Simulation summary

At the DFT-PBEsol level, SnBeLi2Te4 (I-4) (remark: without LO-TO splitting) shows an ω_max(Γ) of 450 cm^-1.

According to vdW-DF-C09, Al4Ga3ZnLa2 (P-4m2) has an atomic volume of 20.1 Å³/atom.

According to OFR2, ordered BeTe0.25S0.75 (Pm) has a calculated E_g^dir of 1.915 eV.

At the DFT (LDA) level, Ti4N3O (Cmmm) shows an atomic volume of 9.2 Å³/atom.

At the PET-OMAD-S (machine-learned potential) level, Mg2CuAlSe4 (I-42m) (+1.5% biaxial strain in the (100) plane) shows a lowest optical phonon frequency at Γ (imaginary shown as negative) of 64.47 cm^-1.

At the PET-OMAD-S (machine-learned potential) level, Be2Cd2S3Se (Amm2) shows a G_VRH of 30.00 GPa, an aggregate Young's modulus Y (VRH) of 78.87 GPa, a maximum phonon frequency at Γ (simulation cell) of 534.0 cm^-1, a Poisson's ratio (Voigt–Reuss–Hill average) of 0.315, a v_L (polycrystal) of 5.007 km/s and a transverse elastic wave velocity in the polycrystal of 2.604 km/s.

According to DFT-PBEsol, Zn2Au2YSr (P-3m1) has a formation energy from the elements of -0.62 eV per atom.

According to DFT-PBEsol, Mg2CdO3 (P3m1) has a calculated E_g^dir of 1.012 eV.